Calculated properties

With rev-vdW-DF2, we obtain for the band of the antisymmetric C-H stretch of CH2 bonded to C and N (2 modes per cell) at the reacting site before the step O-H* + O-Hf(NEtMe)3* → (O)2Hf(NEtMe)2* + HNEtMe (earlier: Hf(NEtMe)4 binds at O-H and loses NEtMe as HNEtMe) on amorphous SiO2 surface with 4.1 OH groups per nm² (lateral cell size 1.5 nm²) (remark: one small patch, and a learned potential made the glass) a mean length of the stretching bonds of 1.111 Å.
Calculations on the band of the As-H stretch of AsH2 bonded to Si (the higher in wavenumber of 2 such; one mode per cell) at the reacting site after the step AsH3(g) → AsH2* + H* (at neighbouring atoms of two dimers in one row (bare Si and bare Ge)) on clean Si(001)-2×1 (2.4 nm² cell) with GGA-PBEsol (remark: the product may have lower forms) yield a mean length of the stretching bonds of 1.538 Å.
Calculations on the band of the symmetric N-H stretch of NH2 bonded to Si (one mode per cell) at the reacting site before the step N-MoF5* + N2H4 → N-MoF4(NHNH2)* + HF (earlier: MoF6 binds at N-H and loses F as HF; one surface proton had also moved) on β-Si3N4(0001) with 6.0 NH2 and 6.0 NH per nm² (1.5 nm² cell) with r2SCAN+rVV10 yield a mean length of the stretching bonds of 1.012 Å and a Cartesian force constant between the bond's two atoms (along the bond) of 41.8 eV/Å².